{"formula": "hydroxylated α-cristobalite SiO2(101) (single silanols, 4.9 OH/nm²)", "case": "band of the antisymmetric Si-C stretch of CH3 bonded to Si (mixed with the motion of the slab's own bonds; rock of CH3 bonded to Si; 2 modes per cell) at the reacting site before the step O-SiMe3* + SiCl4 → O-SiCl3* + SiMe3Cl (earlier: SiMe3(NMe2) binds at O-H and loses NMe2 as HNMe2), simulation cell of 1.6 nm²", "xc": "r²SCAN+rVV10", "average length of the bonds undergoing the stretching vibration [Å]": 1.859, "Cartesian IFC between the bonded atoms in the bond direction [eV/Å²]": 15.3}